DFT results

r²SCAN ΔSCF on r²SCAN+rVV10 geometries gives a surface Hf atom (bonded to 7 O and F; 5.5 Å below the adsorbate-free surface's top heavy atom) beside intact adsorbed NMe3 on HfO2(-111) (monoclinic, fluorinated, F coverage 18.3 nm⁻²) (areal coverage of 0.76 per square nanometer) (remark: its lab check passed, but had no case like this; the surface is metastable, as it has a lower form; a bond of the surface opens; less sure for a transition metal in a compound) a hafnium 4f7/2 core-electron binding energy shift (ΔCEBE) from the same level in the substrate of 0.11 eV, an initial-state component of the Hf 4f7/2 binding energy shift with respect to the substrate line of 0.16 eV and a relaxation contribution to the Hf 4f7/2 chemical shift with respect to the substrate peak of -0.05 eV.